{"compound": "Bi2InSbSe6", "space_group": "R3m", "method": "rVV10", "cell volume per atom [Å3/atom]": 28.7}